Calculated properties

Task: estimate the transition-state theory on rev-vdW-DF2//r²SCAN+rVV10 result for the reaction O-H* + MoOCl4 → O-MoOCl3* + HCl at a full inhibitor layer of bis(dimethylamino)dimethylsilane (bound by SiMe2(NMe2)2 + H* → SiC4H12N* + C2H7N; 1.8 per nm²), less one molecule per cell, on amorphous Al2O3 surface bearing 7.2 OH groups per nm² (lateral cell area 1.11 nm², under 10 Pa of gas) (remark: not checked against measurements; one patch of a glass that a learned potential made; other bonds change too; the slab has a lower form; with estimated vibrations).
Answer: log10 of net reaction events per site per second at 250 °C, disregarding competing reactions 4.2, log10 of net reaction events per site per second at 400 °C, disregarding competing reactions 4.1 and log10 of net reaction events per site per second at 550 °C, disregarding competing reactions 3.8

Q: What does transition-state theory on optB88-vdW//r²SCAN+rVV10 give for the reaction O-[C3H9Si]* + MoO2Cl2 → O-MoOCl2(O[C3H9Si])* at a full inhibitor layer of (dimethylamino)trimethylsilane (bound by SiMe3(NMe2) + H* → SiC3H9* + C2H7N; 2.5 per nm²), less one molecule per cell, on a-Si2N2O with mixed termination (1.7 NH2 + 3.4 OH + 3.4 NH per nm²) (lateral cell area 1.18 nm², under 10 Pa of gas) (remark: not checked against measurements; an unconfirmed saddle; its edge-sharing tetrahedra may be unusually reactive; one patch of a glass that a learned potential made; the product can fall back, so it assumes a further step that takes 1 s; the slab has a lower form; with estimated vibrations)?
A: The log10 of net reaction events per site per second at 250 °C, disregarding competing reactions is -12.5, the log10 of net reaction events per site per second at 400 °C, disregarding competing reactions is -12.2 and the log10 of net reaction events per site per second at 550 °C, disregarding competing reactions is -12.7.